Calculated properties

We ran DFT-r2SCAN on Sn2AgCa [I4/mmm, No. 139] and found that its states at Fermi level with spin-orbit coupling is 0.26 per eV per atom.
We ran DFT-r2SCAN on PtPd3La2P4 [P-4m2, No. 115] and found that its unscreened plasma energy of free electrons is 3.85 eV, its least unscreened plasma energy over polarisations is 2.65 eV, its lowest plasmon is 16.34 eV, its sunlight absorbed by an opaque piece is 47 %, its daylight through a 10 nm film is 32 % and its width of hyperbolic range is 0.00 eV.